DFT results

## PdB [Cmcm]
PET-OMat-S (machine-learned potential) results
remark: doubtful: it relaxed to a cell whose proportions differ from the given one's by over 8%; without LO-TO splitting
highest zone-center phonon frequency: 997 cm-1